crystal, space group, theory, result
Gd2NiSi3, C2221, r²SCAN, shear modulus of elasticity 74 GPa; elastic modulus (E) 182 GPa
Sn₂CaAs₂, #166, r²SCAN+rVV10, calculated density 5.47 g cm⁻³; decomposition energy ΔE_d (compound minus competing phases) -50 meV per atom; cohesive energy 3.68 eV atom⁻¹; density of states at the Fermi level 0.06 per eV per atom
Ti₂Mg₂K₃F₁₃, #71, r²SCAN+U, volume per atom 14 Å³/atom
Cs2MnF4, I4/mmm, r²SCAN+U, calculated density 4.77 g cm⁻³; decomposition energy ΔE_d (compound minus competing phases) -14 meV per atom
MnK₂S₆, #148, r²SCAN, calculated density 2.73 g cm⁻³; decomposition energy ΔE_d (compound minus competing phases) 36 meV per atom; cohesive energy 3.30 eV atom⁻¹
ZnTlF₃, #221, GGA-PBEsol, calculated density 7.79 g cm⁻³
Ga₄Ti₂Ca, #139, GGA-PBE, magnetic moment 0.0 μ_B/atom
Pd₈RhSc, #38, GGA-PBE, volume per atom 16 Å³/atom
Sn₃Zr₅N, #193, r²SCAN, calculated energy band gap 0.0 eV
Zr₉O, #2, r²SCAN, calculated density 6.51 g cm⁻³; cohesive energy 5.97 eV atom⁻¹; density of states at the Fermi level 1.066 per eV per atom
RhPtTe₂I₂, #12, HSE, calculated energy band gap 0.8 eV
PdTlF₆, #84, HSE, calculated energy band gap 2.4 eV
GaZnBa, #191, r²SCAN, volume per atom 29 Å³/atom
BeCu₂MnAs, #129, r²SCAN+rVV10, magnetic moment 0.0 μ_B/atom
MnU₂C₃, #71, r²SCAN, maximum magnetic moment on an individual atom 2.25 Bohr magnetons; magnetization 0.00 T; unsigned degree of spin polarisation at E_F 0.0 %
ZnSr₃S₄, #160, HSE, calculated energy band gap 2.2 eV